Computed values

Formula & Symmetry & System & Method & Result \\
\hline
ordered HfGe$_{0.5}$Si$_{0.5}$Te & P$\bar{4}$m2 & neutral antisite silicon on the tellurium sublattice, 24-atom supercell & DFT (PBEsol) & D(E) averaged from about 0.4 eV below to about 0.4 eV above E$_F$ 0.245 states/eV per atom \\
LiHg$_3$ & P6$_3$/mmc & magnesium at the lithium position, 16.7% Mg-doped, under +1.2% (0001) epitaxial strain & PBE+rVV10L & D(E) averaged from about 0.4 eV below to about 0.4 eV above E$_F$ 0.283 states/eV per atom \\
PtPdGeSi & Pmn21 & Bi substituting for Si, 12.5% Bi & DFT (PBEsol) & D(E) averaged from about 0.4 eV below to about 0.4 eV above E$_F$ 0.304 states/eV per atom \\
Zr$_6$CN$_5$ & P2/m & - & DFT (PBE) & D(E) averaged from about 0.4 eV below to about 0.4 eV above E$_F$ 0.276 states/eV per atom \\
NbW$_2$MoSe$_8$ & Pmm2 & neutral selenium vacancy (next to 1 Mo and 2 W), 24-atom supercell & r²SCAN+rVV10 & D(E) averaged from about 0.4 eV below to about 0.4 eV above E$_F$ 0.282 states/eV per atom \\
VNbSe4 & P-6m2 & - & PBE+D3(BJ) & D(E) averaged from about 0.4 eV below to about 0.4 eV above E$_F$ 0.601 states/eV per atom; near-E$_F$ spin polarization -14.12 %; maximum local spin moment 0.847 Bohr magnetons \\
Au$_3$Mg$_2$ & P$\bar{3}$m1 & lead at the magnesium position, Pb doping level: 8.33% & PBEsol+D3(BJ) & D(E) averaged from about 0.4 eV below to about 0.4 eV above E$_F$ 0.308 states/eV per atom \\
Ag$_3$Cu$_3$Sn$_2$ & Pm & nickel at the silver position (site 2 of 3), Ni doping level: 16.7% & DFT (PBEsol) & D(E) averaged from about 0.4 eV below to about 0.4 eV above E$_F$ 0.288 states/eV per atom \\
LiCoAs & P4/nmm & - & DFT (PBEsol) & D(E) averaged from about 0.4 eV below to about 0.4 eV above E$_F$ 0.666 states/eV per atom \\
SnCSi$_6$ & R3m & antimony at the carbon position, 1 in every 4 substituted & LAK & D(E) averaged from about 0.4 eV below to about 0.4 eV above E$_F$ 0.110 states/eV per atom \\
half-Heusler LiAlGe & - & arsenic at the germanium position, 1 in every 16 substituted & WC & D(E) averaged from about 0.4 eV below to about 0.4 eV above E$_F$ 0.095 states/eV per atom \\
TiMoAg2Al4 & P4/mmm & Ta substituting for Mo, 1 in 4 & DFT (PBEsol) & D(E) averaged from about 0.4 eV below to about 0.4 eV above E$_F$ 0.674 states/eV per atom; near-E$_F$ spin polarization 16.45 %; total magnetization of the cell 6.875 Bohr magnetons; maximum local spin moment 0.771 Bohr magnetons \\